Computed values

- monoclinic MnO8Se2Tl (#12): r2SCAN shifted to the HSE06 gap refractive index at 589 nm (at 19° from a) 1.82, refractive index at 589 nm (along b) 1.88, refractive index at 589 nm (at 17° from c) 1.91
- K2TcN3 (Cmcm): r2SCAN shifted to the HSE06 gap refractive index at 589 nm (along a) 2.43, refractive index at 589 nm (along b) 2.74, refractive index at 589 nm (along c) 1.71
- tetragonal AgF6Pd2 (#136): r2SCAN shifted to the HSE06 gap refractive index at 589 nm (across c) 2.50, refractive index at 589 nm (along c) 2.87
- triclinic C5H4Br13Cu5N (#2): r2SCAN+rVV10 shifted to the HSE06 gap refractive index at 589 nm (at 17° from a) 1.95, refractive index at 589 nm (at 23° from b) 2.45, refractive index at 589 nm (nearly perpendicular to the ab plane) 3.70
- RbCeMgCl6 (P-31c): r2SCAN+U shifted to the HSE06 gap refractive index at 589 nm (across c) 1.57, refractive index at 589 nm (along c) 1.54
- rhombohedral F6GaZn (#148): r2SCAN shifted to the HSE06 gap refractive index at 589 nm (across c) 1.50, refractive index at 589 nm (along c) 1.54
- RaNiF4 (Cmc21): r2SCAN+U shifted to the HSE06 gap refractive index at 589 nm (along a) 1.60, refractive index at 589 nm (along b) 1.58, refractive index at 589 nm (along c) 1.60
- γ-F6Na2U: r2SCAN+U shifted to the HSE06 gap refractive index at 589 nm (along a) 1.49, refractive index at 589 nm (along b) 1.50, refractive index at 589 nm (along c) 1.52